First-principles data

Within r2SCAN meta-GGA, rhombohedral cesium sodium copper arsenide CsNa₂Cu₃As₂ (#166) is found to have a mean electron mass of 0.19 electron masses.
Within r2SCAN meta-GGA, La4Cu6MgS10 (P-1) is found to have a mean electron mass of 1.40 electron masses.
monoclinic manganese scandium chloride MnScCl₅ (#15) was studied in r²SCAN+U+rVV10, where its mean electron mass equals 3.20 electron masses.
Within r2SCAN meta-GGA, orthorhombic strontium magnesium hafnium sulfide Sr₂MgHfS₅ (#36) is found to have a mean electron mass of 0.58 electron masses.
Within r²SCAN+rVV10, orthorhombic cesium sodium platinum antimonide CsNaPtSb₂ (#63) is found to have a mean electron mass of 0.63 electron masses.
Within r²SCAN+rVV10, rhombohedral cesium potassium gold arsenide CsK₂Au₃As₂ (#166) is found to have a mean electron mass of 0.23 electron masses.
Within r2SCAN meta-GGA, monoclinic BaAcBS₄ (#11) is found to have a mean electron mass of 0.90 electron masses.
monoclinic sodium plutonium aluminum hydride Na₂PuAlH₈ (#10) was studied in r2SCAN meta-GGA, where its mean electron mass equals 0.88 electron masses.
monoclinic cesium strontium bromide Cs₂Sr₃Br₈ (#12) was studied in r²SCAN+rVV10, where its mean electron mass equals 0.43 electron masses.
Within r2SCAN meta-GGA, rhombohedral rubidium lanthanum oxide RbLaO₂ (#166) is found to have a mean electron mass of 0.70 electron masses.
Within r²SCAN+U, rhombohedral CrTa₃(PO₄)₆ (#146) is found to have a mean electron mass of 5.40 electron masses.
orthorhombic Ag₈SiS₆ (#31) was studied in r2SCAN meta-GGA, where its mean electron mass equals 0.19 electron masses.
Within r²SCAN+rVV10, KNaCa2Cl6 (R3) is found to have a mean electron mass of 0.47 electron masses.
Within r²SCAN+rVV10, tetragonal RbLi₂TeI (#107) is found to have a mean electron mass of 0.36 electron masses.
MgZn4(Se2O4)(Se2O5)2(SeO3)2 (P1) was studied in r2SCAN meta-GGA, where its mean electron mass equals 2.80 electron masses.
tetragonal Li₂HgGeO₄ (#121) was studied in r2SCAN meta-GGA, where its mean electron mass equals 0.32 electron masses.
rhombohedral strontium manganese palladium oxide Sr₂MnPdO₆ (#166) was studied in r²SCAN+U, where its mean electron mass equals 3.40 electron masses.
Within r²SCAN+rVV10, RbAgTe (P63/mmc) is found to have a mean electron mass of 0.12 electron masses.
Within r2SCAN meta-GGA, monoclinic sodium calcium neptunium oxide Na₂Ca₂NpO₆ (#12) is found to have a mean electron mass of 22.00 electron masses.
cubic sodium aluminum hydride Na₃AlH₆ (#225) was studied in r2SCAN meta-GGA, where its mean electron mass equals 0.43 electron masses.
trigonal thallium bismuth neptunium oxide Tl₃BiNp₂O₉ (#164) was studied in r2SCAN meta-GGA, where its mean electron mass equals 3.80 electron masses.
Rb2Ag2F7 (P-1) was studied in r2SCAN meta-GGA, where its mean electron mass equals 14.00 electron masses.
Within r²SCAN+rVV10, monoclinic lead tin selenide Pb₅SnSe₆ (#12) is found to have a mean electron mass of 0.16 electron masses.
rhombohedral yttrium gold oxide YAuO₂ (#166) was studied in r2SCAN meta-GGA, where its mean electron mass equals 0.44 electron masses.